HSEsol run on Bi1 Ti1 Zr6 (space group P-3, #147) (remark: doubtful: it includes the strain energy of another functional's geometry) finished: energy relative to the ordered Pm-3 structure = 0.357 meV atom⁻¹
DFT (PBEsol) run on CrNi6Sb (space group P4/mmm), +1.6% uniaxial strain along [110], other dimensions held finished: magnetic moment per atom = 0.30 μB per atom
DFT (PBEsol) run on In4GaB2Sb7 (space group Imm2) finished: ΔE_f = 0.19 eV/atom
HSE06 hybrid DFT run on Cr1 O8 Rb1 Te2 (space group P-3, #147) (remark: doubtful) finished: hole effective mass (harmonic mean over directions) = 6.178 m_0
DFT-LDA run on Ni2 V1 (space group I4/mmm, #139) finished: near-Fermi-level density of states (DOS, window half-width ≈ 0.2 eV) = 0.797 states/eV per atom, average v_F = 2.273 10⁵ m/s
DFT (PBEsol) run on Cd1 Ga1 Rh8 Sc4 Zn2 (space group I4/mmm, #139) finished: near-Fermi-level density of states (DOS, window half-width ≈ 0.4 eV) = 0.432 states/eV per atom
PET-OMAD-S (machine-learned potential) run on S2 Sn1 W1 Y4 (space group P2/m, #10) finished: V/N = 22.6 Å^3/atom
EAM (force field) run on Mg1 Pd2 Zr1 (space group P6_3/mmc, #194) (remark: doubtful: it relaxed to a cell whose proportions differ from the given one's by over 8%) finished: Voigt–Reuss–Hill shear modulus = 25.15 GPa, isotropic Young's modulus in the Voigt–Reuss–Hill (VRH) scheme = 70.50 GPa, energy relative to the Fm-3m phase = 170.7 meV atom⁻¹, Poisson's ratio (Voigt–Reuss–Hill average) = 0.402, polycrystalline longitudinal sound velocity = 4.634 km/s, polycrystalline shear wave velocity = 1.879 km/s